Formula, System, Method, Zr-F distance (bond that the reaction breaks) [Å], Zr-F Mayer bond order (bond that the reaction breaks), H-O distance (bond that the reaction breaks) [Å], H-O Mayer bond order (bond that the reaction breaks), Zr-O distance (bond that the reaction forms) [Å], Zr-O Mayer bond order (bond that the reaction forms)
the reactant complex of the gas-phase protolysis ZrF4 + CH3OH → Zr(CH3O)F3 + HF, singlet, ωB97X-D3(BJ), 1.93, 0.84, 0.97, 0.95, 2.34, 0.26